CoGeS (P21/c, #14), electrons by r2SCAN+SOC (remark: The undoped crystal's own electrons and holes change the coefficient by 10 μV/K or more up to 10¹⁹ per cm³ at 300 K, up to 10²⁰ at 600 K and up to 10²¹ at 900 K, and the second set's often at heavier doping and lower temperature too. Those values, of which some even have their sign reversed, hang on the gap, and on giving electrons and holes the same relaxation time. r2SCAN usually makes a gap too narrow. HSE06 gives these bands a gap of 0.39 eV) → thermoelectric power (TEP) at 600 K with doping of 1e+18 per cubic centimetre 146 uV/K, thermoelectric power (TEP) at 600 K with doping of 1e+19 per cubic centimetre 116 uV/K, thermoelectric power (TEP) at 600 K with doping of 1e+20 per cubic centimetre -171 uV/K, thermoelectric power (TEP) at 600 K with doping of 1e+21 per cubic centimetre -186 uV/K
Al5C3N (P63mc), holes by HSE06+SOC → thermoelectric power (TEP) at 600 K with doping of 1e+18 per cubic centimetre 719 uV/K, thermoelectric power (TEP) at 600 K with doping of 1e+19 per cubic centimetre 521 uV/K, thermoelectric power (TEP) at 600 K with doping of 1e+20 per cubic centimetre 322 uV/K, thermoelectric power (TEP) at 600 K with doping of 1e+21 per cubic centimetre 120 uV/K
SnInAuSe3 (Cmcm, #63), holes by HSE06+SOC → thermoelectric power (TEP) at 600 K with doping of 1e+18 per cubic centimetre 499 uV/K, thermoelectric power (TEP) at 600 K with doping of 1e+19 per cubic centimetre 321 uV/K, thermoelectric power (TEP) at 600 K with doping of 1e+20 per cubic centimetre 144 uV/K, thermoelectric power (TEP) at 600 K with doping of 1e+21 per cubic centimetre 35 uV/K
B4C (Cm, #8), holes by r2SCAN+SOC → thermoelectric power (TEP) at 600 K with doping of 1e+18 per cubic centimetre 547 uV/K, thermoelectric power (TEP) at 600 K with doping of 1e+19 per cubic centimetre 352 uV/K, thermoelectric power (TEP) at 600 K with doping of 1e+20 per cubic centimetre 185 uV/K, thermoelectric power (TEP) at 600 K with doping of 1e+21 per cubic centimetre 106 uV/K
α-TiNI (Pmmn), holes by r2SCAN+SOC (remark: The undoped crystal's own electrons and holes change the coefficient by 10 μV/K or more up to 10¹⁹ per cm³ at 300 K, up to 10²⁰ at 600 K and up to 10²⁰ at 900 K, and the second set's often at heavier doping and lower temperature too. Those values, of which some even have their sign reversed, hang on the gap, and on giving electrons and holes the same relaxation time. r2SCAN usually makes a gap too narrow. HSE06 gives these bands a gap of 0.47 eV) → thermoelectric power (TEP) at 600 K with doping of 1e+18 per cubic centimetre -5 uV/K, thermoelectric power (TEP) at 600 K with doping of 1e+19 per cubic centimetre 33 uV/K, thermoelectric power (TEP) at 600 K with doping of 1e+20 per cubic centimetre 147 uV/K, thermoelectric power (TEP) at 600 K with doping of 1e+21 per cubic centimetre 117 uV/K
Te3Se4 (C2/m, #12), electrons by r2SCAN+SOC (remark: The undoped crystal's own electrons and holes change the coefficient by 10 μV/K or more up to 10²¹ per cm³ at 300 K, up to 10²¹ at 600 K and up to 10²¹ at 900 K, and the second set's often at heavier doping and lower temperature too. Those values, of which some even have their sign reversed, hang on the overlap, and on giving electrons and holes the same relaxation time. r2SCAN can close a real gap. HSE06 gives these bands no gap) → thermoelectric power (TEP) at 600 K with doping of 1e+18 per cubic centimetre 4 uV/K, thermoelectric power (TEP) at 600 K with doping of 1e+19 per cubic centimetre 4 uV/K, thermoelectric power (TEP) at 600 K with doping of 1e+20 per cubic centimetre 5 uV/K, thermoelectric power (TEP) at 600 K with doping of 1e+21 per cubic centimetre 17 uV/K
vacancy-ordered double perovskite ZrCs2Cl6, electrons by r2SCAN+SOC → thermoelectric power (TEP) at 600 K with doping of 1e+18 per cubic centimetre -791 uV/K, thermoelectric power (TEP) at 600 K with doping of 1e+19 per cubic centimetre -593 uV/K, thermoelectric power (TEP) at 600 K with doping of 1e+20 per cubic centimetre -394 uV/K, thermoelectric power (TEP) at 600 K with doping of 1e+21 per cubic centimetre -195 uV/K
RhInO3 (Pnma, #62), electrons by HSE06+SOC → thermoelectric power (TEP) at 600 K with doping of 1e+18 per cubic centimetre -480 uV/K, thermoelectric power (TEP) at 600 K with doping of 1e+19 per cubic centimetre -288 uV/K, thermoelectric power (TEP) at 600 K with doping of 1e+20 per cubic centimetre -138 uV/K, thermoelectric power (TEP) at 600 K with doping of 1e+21 per cubic centimetre -103 uV/K